Computed values

Compound; Symmetry; Case; Theory; Remark; Isotropic hyperfine constant a_iso of ¹³⁹La [MHz]; b(¹³⁹La) (A∥ = a_iso + 2b) [MHz]
hexagonal lanthana; #164; lanthanum–oxygen divacancy (V_{La}–V_{O}), charge -2, spin 1/2, on the O site with 4 La at a mean 2.39 Å, about Cs symmetry, nucleus: La with 6 O at 2.31 to 2.83 Å, with the most spin; HSE06 hybrid DFT; the isotropic part lacks core polarization; 364; 8.62